compound & space group & method & remark & result \\
\hline
Tb$_4$ZrAl$_{15}$ & R$\bar{3}$m, No. 166 & DFT (r2SCAN) & - & unscreened Drude plasma energy 3.81 eV; smallest principal value of unscreened ħω_p 3.54 eV; energy of the lowest plasmon mode 15.30 eV; solar energy absorption of an opaque layer 39 %; visible transmittance T$_{vis}$ at a film thickness of 10 nm 16 %; width of the hyperbolic region 0.00 eV \\
zeta-V2O5 & C2/m & DFT (r2SCAN) & - & energy separation ΔE to the next valence band 0.20 eV \\
Ti$_2$Ni$_2$Ir$_2$ZnAl & P$\bar{4}$m2, No. 115 & DFT (r2SCAN) & - & 3d-projected electron count per Ti site in the occupied bands 2.9; normalized first moment of the occupied Ti 3d projected density of states about E$_F$ -2.78 eV; 3d-projected electron count per Ni site in the occupied bands 8.9; normalized first moment of the occupied Ni 3d projected density of states about E$_F$ -2.30 eV; 5d-projected electron count per Ir site in the occupied bands 8.1; normalized first moment of the occupied Ir 5d projected density of states about E$_F$ -3.53 eV \\
HfGaSi & Cmcm & DFT (r2SCAN) & - & ε″ (interband, 0.5 eV) 44; ε″ (interband, 0.75 eV) 29; ε″ (interband, 1 eV) 22; ε″ (interband, 1.25 eV) 18; ε″ (interband, 1.5 eV) 17; ε″ (interband, 2 eV) 17 \\
BiGa2Al(BO3)4 & C2 & DFT (r2SCAN) & - & energy above the convex hull 8 meV/atom; cohesive energy (E$_{coh}$) 5.93 eV/atom; crystal density 5.30 g/cc; E$_{form}$ (SOC) -2.383 eV/atom \\
Ag$_2$GaAl$_3$ & P2$_1$/m, No. 11 & DFT (r2SCAN) & - & absorption cross section per particle volume (C$_{abs}$/V) for a small sphere immersed in water, 400 to 700 nm 8.4 μm²/μm³; absorption cross section per particle volume (C$_{abs}$/V) for a small sphere immersed in water, 700 to 1350 nm 2.8 μm²/μm³ \\
Na$_5$FeF$_8$ & Cmmm, No. 65 & r²SCAN+U & - & 3d-projected electron count per Fe site in the occupied bands 5.5; occupied Fe 3d band center relative to the valence band maximum -5.13 eV; 2p-projected electron count per F site in the occupied bands 5.8; occupied F 2p band center relative to the valence band maximum -1.83 eV \\
Sc$_2$Cu$_2$Zn & P4/mbm, No. 127 & DFT (r2SCAN) & - & elastic constant C$_{11}$ 133 GPa; elastic constant C$_{12}$ 72.4 GPa; elastic constant C$_{13}$ 75.8 GPa; elastic constant C$_{33}$ 124 GPa; elastic constant C$_{44}$ 36.6 GPa; elastic constant C$_{66}$ 39.7 GPa \\
double perovskite Ba$_2$LuRuO$_6$ & - & DFT (r2SCAN) & - & CBM effective mass 0.82 m_e \\
BaRh$_2$In & P6$_3$/mmc, No. 194 & DFT (r2SCAN) & - & intensity reflection coefficient at 450 nm 45 %; intensity reflection coefficient at 550 nm 48 %; intensity reflection coefficient at 633 nm 43 %; intensity reflection coefficient at 650 nm 43 % \\
YScIrPd & F$\bar{4}$3m, No. 216 & DFT (r2SCAN) & - & volume 18.9 Å³ per atom \\
CrFe2Ni6 & Fmmm & DFT (r2SCAN) & metallic, and in good metals electrons carry most of the heat & bulk modulus divided by modulus of rigidity 2.04; longitudinal sound velocity 6.03 km s⁻¹; shear wave velocity 3.28 km s⁻¹; average sound velocity 3.66 km s⁻¹; Debye temperature T$_D$ 490 K; κ$_{ph}$,min 1.4 W/m·K \\